* diffusion of the pair of substitutional Cl and a vacancy on Ni sites along the Σ7 (321)[-111] symmetric tilt grain boundary in CsCl-type NiAl: RPBE (remark: not checked against measurements; a path might leave an antisite behind) migration activation energy Ea,m parallel to [-111] 1.89 eV, migration activation energy Ea,m parallel to [1-45] 2.15 eV, minimum migration barrier over directions, relative to the bulk value -0.69 eV, migration barrier in the easiest direction minus the bulk's, plus the segregation energy -2.29 eV
* TiSi2 (Cmcm), Ag migration by the vacancy mechanism, on Ti's site, paired with a vacancy of Ti, axes a < c < b: PBEsol on r²SCAN geometries (remark: not checked against measurements; an upper bound; activation energies built on it missed their lab check) energy barrier for migration parallel to [001] 4.36 eV, in-plane (010) migration barrier, upper bound 5.56 eV, highest transition-state energy among the impurity hops, referenced to the ground-state impurity–vacancy complex 3.10 eV
* RhAl (Pm-3m), Ni migration by the vacancy mechanism, on Al's site, paired with a vacancy of Al: r2SCAN meta-GGA (remark: not checked against measurements; activation energies built on it missed their lab check) barrier to long-range 3D migration 2.60 eV, highest transition-state energy among the impurity hops, referenced to the ground-state impurity–vacancy complex 2.60 eV